- reaction CoCp(CO)2(g) + 6 SiH2Cl2(g) → CoSi2(s) + 4 SiHCl3(g) + 5/2 C2H2(g) + 2 CO(g) + 4 H2(g): ωB97M-V with measured sublimation enthalpies and rev-vdW-DF2's formation energy of the solid (remark: this method missed its lab check) reaction enthalpy at 298 K 2.76 eV
- vapor-phase ligand redistribution MoF6 + Al(N(CH3)2)3 → Mo(N(CH3)2)F5 + Al(N(CH3)2)2F: PBE0-D3(BJ)//ωB97X-D3(BJ) (remark: not checked against measurements) relative enthalpy ΔH of the singlet TS in step 1 of 2 at 298 K (separated reactants as zero) -25.0 kJ mol⁻¹